1. TmOsB4 in Pbam: r²SCAN density of states at the Fermi energy including spin-orbit interaction 0.14 per eV per atom
2. Ca5AuZn4 in P4/mmm: r²SCAN density of states at the Fermi energy including spin-orbit interaction 0.60 per eV per atom
3. MoTi2Te6 in C2/m: r2SCAN+rVV10 density of states at the Fermi energy including spin-orbit interaction 0.36 per eV per atom
4. SnBi2Sb in R-3m: r2SCAN+rVV10 density of states at the Fermi energy including spin-orbit interaction 0.56 per eV per atom
5. Fe6TiHf5 in Immm: r²SCAN density of states at the Fermi energy including spin-orbit interaction 0.36 per eV per atom, atomization energy per atom with SOC 5.34 eV per atom
6. Pd2NiSb2 in Ibam: r²SCAN density of states at the Fermi energy including spin-orbit interaction 0.41 per eV per atom
7. Pt3YLa2Ge4 in P-4m2: r²SCAN density of states at the Fermi energy including spin-orbit interaction 0.37 per eV per atom
8. AgPt2Hf in I4/mmm: r²SCAN density of states at the Fermi energy including spin-orbit interaction 0.33 per eV per atom